Task: estimate the HSE06 result for AuInZrTe3 (Cmcm).
Answer: computed electronic band gap Eg with SOC included 0.00 eV

Task: estimate the HSE06 result for BaSnAsO (P63mc, no. 186).
Answer: computed electronic band gap Eg with SOC included 0.00 eV